Simulation summary

Compound	Symmetry	Case	Theory	Remark	Result
gas-phase dissociation Ta(NtBu)F⁺ → Ta(NtBu) + F⁺	-	-	ωB97M-V//ωB97X-D3(BJ)	not checked against measurements	dissociation energy at 0 K 16.38 eV
MoO2 adsorbed on Mo(111)	-	-	detailed balance with unit sticking on rev-vdW-DF2	this method missed its lab check on binding energies	log10 of the desorption rate constant in s⁻¹ (200 °C) -59.2; log10 of the desorption rate constant in s⁻¹ (300 °C) -45.7; log10 of the desorption rate constant in s⁻¹ (400 °C) -36.2
a 5-atom Bi cluster on Si(111), with one H on each top Si atom	-	lowest heaped or upright form	r2SCAN+rVV10	-	shortest Bi-Bi distance within the cluster 2.96 Å; shortest distance to a surface H atom 3.07 Å; net Bader charge on the cluster 0.12 e; net Hirshfeld spin moment on the cluster 0.9 μB; adhesion energy against the free cluster frozen in this shape (positive if bound) 0.59 eV
tin–antimony neutral-atom pair in isolation	-	lowest electronic state found, relative to the separate atoms	scalar-relativistic Hartree-Fock	not checked against measurements	interaction energy (2.4 Å apart) 0.082 eV
Cl atom transfer from adsorbed SiHCl3 to the Si-terminated (112) surface of tetragonal WSi2, leaving SiHCl2*	-	-	r2SCAN+rVV10//rev-vdW-DF2	not checked against measurements	reaction energy (each species adsorbed separately) -1.50 eV
gas-phase ion-pair dissociation e⁻ + RhHCl2 → RhHCl⁺ (rearranged) + Cl⁻ + e⁻	-	-	r2SCAN-D4//ωB97X-D3(BJ)	not checked against measurements; a ground state's spin is unsure	thermochemical threshold energy at 0 K 8.13 eV
Al on In's site with added H near the interface of amorphous HfO2 on amorphous In3GaZn2O8	-	1.5 Å into the amorphous In3GaZn2O8 from interface 1	HISS	one site in one model; shallow levels aren't counted; the passivant doesn't stay bonded at the defect; includes a wider rearrangement of the stack; its depth differs with its charge	stable charge with the Fermi level at the VBM of amorphous In3GaZn2O8 3 e; stable charge with the Fermi level at the CBM of amorphous In3GaZn2O8 1 e
In-Ga-Zn oxide (amorphous, 10:1:1 metal atomic ratio)	-	In atom (bonded to 5 O and 1 H; to 5 O without the defect; 2.44 Å from the defect) at interstitial H (charge -1; as H on metal; nearest metals In at 1.9 Å, In at 1.9 Å, In at 2.4 Å, Zn at 2.7 Å and In at 3.0 Å)	HSE06 on r2SCAN geometries	such values missed their lab check, which had only other elements; a learned potential made the glass; usually not the lowest form at this charge	quadrupole coupling C_Q of ¹¹⁵In 244 MHz
monoclinic (P21/c) HfO2 with Cd on 6.25% of the cation sites and compensating vacancies on 3.12% of the O sites	-	stress-free, one quasi-random Hf30Cd2O62 cell	r2SCAN+rVV10	-	monoclinic angle 98.8 degrees; volume per cation site 34.55 Å³
IrSi	Pnma	Si on Ir's site paired with one Ir vacancy	DFT-r2SCAN	not checked against measurements; the perfect crystal would probably distort at 0 K; a lower path may exist; the crystal distorts easily, so it may depend on the cell	migration volume (along a) 0.6 Å³; Vineyard attempt frequency (along a) 6.9 THz; magnitude of the saddle's imaginary frequency (along a) 2.3 THz
amorphous Si:H at 10 at.% H concentration (cell composition H12Si108)	-	one H2 molecule, at one cell's lowest site, centred 2.7 Å from the nearest atom of the undisturbed glass, closest contact H to H 2.37 Å	r2SCAN+rVV10	not checked against measurements; a learned potential made the glass	solution energy (from the free gas, negative if bound) -0.13 eV; zero-point correction to the solution energy 0.04 eV
a-HfO2 slab with 6.7 surface OH per nm²	-	reaction O-H* + HfCl4 → O-HfCl3* + HCl at a full inhibitor layer of CF3COOH (bound by CF3COOH + OH* → C2O2F3* + H2O; 4.2 per nm²), less one molecule per cell,, 1.19 nm² cell	HSE06-D3(BJ)//r2SCAN+rVV10	not checked against measurements; one patch of a glass that a learned potential made	reaction energy (from the separated reactants to the separated products) 0.43 eV
β-Si3N4	P63/m	C on N's site next to P on Si's site, charge -1, spin 1/2, on the N site with 3 Si at a mean 1.74 Å, about Cs symmetry, nucleus: C with 1 P at 1.71 Å and 2 Si at 1.78 Å, part of the defect, 1.71 Å from the atom with the most spin	DFT-HSE06	this charge is never the stable one	principal ¹³C hyperfine value (smallest in size) -1.84 MHz; principal ¹³C hyperfine value (middle in size) -7.39 MHz; principal ¹³C hyperfine value (largest in size) -7.80 MHz; core-polarization part of the isotropic ¹³C hyperfine coupling -1.52 MHz
polar orthorhombic Hf0.5Zr0.5O2 (S.G. 29, Pca21), 1.56% O site vacancies, uncompensated	-	(111) film at 0% biaxial strain, one quasi-random Hf16Zr16O63 cell, single domain, axis 1 the long one and 3 along the polarization as counted from fluorite	DFT-PBEsol	not checked against measurements	piezoelectric constant d33,f of a clamped film (along its normal) -2.31 pm/V
loss of one H atom from adsorbed CNH to the surface, forming CN* and H*, on Al-terminated RuAl(100)	-	-	r2SCAN+rVV10//rev-vdW-DF2	not checked against measurements	reaction energy (each species adsorbed separately) -0.14 eV
gas-phase reaction SiH2I2 → SiH2I + I	-	-	ωB97M(2)//PBE0-D3(BJ)	not checked against measurements	reaction enthalpy at 298 K 302.0 kJ/mol